| Compound | Space group | Method | Remark | Energy of mixing from SiGe and SnSi in the P21 structure [meV/atom] |
|---|---|---|---|---|
| SnSi$_{6}$Ge$_{5}$ | #1 | MACE-MPA-0 (machine-learned potential) | doubtful: the cell and its end members may not have kept one structure | 12.11 |